Calculated properties

We ran DFT-r2SCAN on Ca3Pt7Al2 (0001) (R-3m, rhombohedral) (terminated by half a layer of Pt over Ca) and found that its work function is 3.26 eV.